Computed values

Task: estimate the BEEF-vdW result for a (100) film of Pt2Pd2Sn (about 9 Å thick ({100} on the underlying tetragonal axes), with Cu for the outermost Pd).
Answer: electronic density of states near the Fermi level (within about 0.2 eV) 0.483 states/eV per atom